compound, system, method, remark, "transition-state destabilisation relative to the clean surface, both energies referenced to the gas (positive = less stable) [eV]"
NH3* dissociating to NH2* + H* on Ru(10-15) at 1.2 chd/nm², "1.69 nm² cell, chd: 1,3-cyclohexadiene", optB88-vdW//rev-vdW-DF2, the same calculation in rev-vdW-DF2 missed its lab check on clean surfaces' barriers; the clean surface's cell may differ in width, 0.38